Calculated properties

When a neutral vacancy on the Se sublattice (V_Se) in InAsSe₃ (space group Cmc2₁) is calculated with HSE06+D3, the change of the net moment by a vacancy is 0.00 μB.

When a neutral vacancy on the Bi sublattice (V_Bi) in orthorhombic bismuth metasilicate (space group Cmc2₁) is calculated with r²SCAN, the change of the net moment by a vacancy is 1 μB.